{"compound": "In1 Li1 Ni1 Zr1", "space_group": "F-43m", "system": "temperature: 300", "method": "r²SCAN", "largest eigenvalue of κ_lat (r2SCAN, phonon BTE, T = 300 K) [W/mK]": 14.19, "average lattice thermal conductivity κ_L at 300 K without isotope scattering (Boltzmann transport equation, r2SCAN) [W/mK]": 16.16, "r2SCAN BTE 4ph share of heat-carrying phonon scattering at T = 300 K [%]": 15.2, "phonon mean-free-path at a normalised accumulated thermal conductivity of 0.5 at 300 K (Peierls–Boltzmann equation, r²SCAN) [nm]": 29.5, "a-axis lattice thermal conductivity at 300 K (r2SCAN, phonon BTE) [W/mK]": 14.19, "b-axis κ_l at T = 300 K obtained by solving the BTE with the r²SCAN functional [W/mK]": 14.19}